formula	symmetry	functional	result
ballistically displaced Tl in InSb subjected to −0.9% strain	-	PBEsol Born-Oppenheimer dynamics with relativistic knock-on kinematics	minimum incident electron energy to displace an atom 379 keV
(100)-oriented orthorhombic Ga3Zr2 surface	Fdd2	r²SCAN	vacuum work function 3.86 eV